HSE06 run on V_O + Cl near the interface of a-HfO2 on a-SiO2, distance from interface 1 into the amorphous HfO2: 5.5 Å (remark: one site in one model; the glass itself may hold the carrier; this method missed its lab check) finished: Fermi level above the amorphous HfO2 VBM at which charge states +1 and 0 have equal formation energy = 4.92 eV
HSE06 run on O_i point defect near the interface of a-HfO2 on a-Al2O3, 5.8 Å deep in the a-HfO2 layer measured from interface 1, with bonds to 3 Hf and 1 O when charged +2, and to 4 Hf when charged -2 (remark: one site in one model; a metastable level; the glass itself may hold the carrier; this method missed its lab check) finished: Fermi level above the amorphous HfO2 VBM at which charge states +1 and 0 have equal formation energy = 0.89 eV, depth of the (+1/0) defect level below the conduction band edge of amorphous HfO2 = 4.66 eV, Fermi level above the amorphous Al2O3 VBM at which charge states +1 and 0 have equal formation energy = 1.07 eV, depth of the (+1/0) defect level below the conduction band edge of amorphous Al2O3 = 4.37 eV